Calculated properties

Task: estimate the PBE result for zirconium substituting for hafnium in cubic Hf3N4Nb (space group Pm-3m, #221) (1 in 12).
Answer: a 4.517 Å, doped-site bond distance d_avg, averaged over the 6 nearest neighbours 2.291 Å and ΔV_atom/V_atom 0.229 %

Task: estimate the PBEsol result for zirconium substituting for tantalum in rhombohedral C2TaTi (space group R-3m, #166) (1 in 7).
Answer: a 3.107 Å, cell parameter along the c axis 15.15 Å, doped-site bond distance d_avg, averaged over the 6 nearest neighbours 2.251 Å and ΔV_atom/V_atom 1.093 %

Q: What does PBEsol give for PbCd5Se5Te (space group Cm)?
A: The a is 14.94 Å, the lattice parameter b is 4.406 Å, the cell parameter along the c axis is 12.62 Å, the density ρ is 5.945 g/cm³, the mean nearest-neighbour (NN) spacing is 2.667 Å and the interaxial angle β in the conventional cell is 119.8 °.

Task: estimate the PBEsol result for Sn substituting for Sb in Ir2SbAsS2 (space group P21) (1 in 4).
Answer: a 5.909 Å, lattice parameter b 5.911 Å, cell parameter along the c axis 5.914 Å, doped-site bond distance d_avg, averaged over the 4 nearest neighbours 2.558 Å and ΔV_atom/V_atom 0.056 %